Computed values

[HSE06] tetragonal Ga4InHgSe8 [P-42m], -0.5% biaxial strain parallel to (001): density of states N(E) averaged over approximately E_F ± 0.4 eV = 0.246 states/eV per atom
[r²SCAN] orthorhombic Pb2Sn5Si3 [Imm2], -0.5% biaxial strain parallel to (001): lattice constant a = 4.338 angstrom, cell parameter along the b axis = 4.426 angstrom, unit cell dimension c = 32.38 angstrom, mass density = 5.834 g cm⁻³, mean distance to the closest neighbouring atom = 2.684 angstrom, shortest Sn nearest-neighbour distance = 2.626 angstrom
[mBEEF] tetragonal In2AgAsS2 [I-4m2]: formation enthalpy = -0.4 eV atom⁻¹
[rev-vdW-DF2] cubic SnCoIn2 [F-43m]: density of states N(E) averaged over approximately E_F ± 0.2 eV = 1.050 states/eV per atom, mean magnitude of the group velocity on the Fermi surface = 3.891 10⁵ m/s
[r²SCAN] NaSrHgBi [F-43m]: calculated bandgap energy = 0.7 eV
[PBEsol] tetragonal Eu4Sb2O [I4/mmm], +1.6% biaxial strain parallel to (001): net spin moment = 4.0 μB/atom
[rSCAN] monoclinic BaP2O6 (barium metaphosphate) [C2/c], with the lattice vectors of BaAs2O6: calculated direct gap E_g,dir = 5.146 eV
[r2SCAN-L] Cr3Pd4 [I4/mmm] (remark: doubtful): density of states N(E) averaged over approximately E_F ± 0.2 eV = 1.400 states/eV per atom